hydroxylated (-111) surface of monoclinic HfO2 with 2.3 terminal OH/nm² and 2.3 bridging OH/nm², gain peak (mostly the antisymmetric stretch of H bonded to Hf and Si; the higher in wavenumber of 2 such) in the infrared difference spectrum (after less before, reacting groups only, field normal to the surface, 20 cm-1 line width) of the step O-H* + SiH3(NSi2H6) → O-SiH3* + disilazane, 1.3 nm² cell by r2SCAN+rVV10 (remark: not checked against measurements; the product may have lower forms) -> increase in infrared intensity per cell (equivalent single line of the same height) 39 km/mol
wurtzite AlN with Ti on 8.33% of the cation sites and C on 8.33% of the anion sites, stress-free, one quasi-random Al44Ti4C4N44 cell, lowest unconstrained path found for polarization reversal in 48 formula units by r2SCAN+rVV10 (remark: not checked against measurements) -> barrier height for polarization switching 84.1 meV per formula unit
anatase TiO2 (I41/amd), Cu replacing Ti (Cu_Ti), net spin 2 μB at charge -1 and 1 μB at charge -2 by DD-r2SCAN (remark: such values missed their lab check) -> vertical photoluminescence energy for electron capture at charge -1 1.06 eV, vertical photoionisation energy for electron release from charge state -2 3.10 eV
cubic TaC (Fm-3m), vacancy-assisted Pd migration, on C's site, paired with a vacancy of C, rich limits set by the pure elements or spontaneous vacancies, ignoring other compounds by r²SCAN (remark: this method missed its lab check; diffusion in real samples may be far faster) -> Ta-rich activation energy for diffusion via equilibrium vacancies 3.21 eV, C-rich activation energy for diffusion via equilibrium vacancies 3.84 eV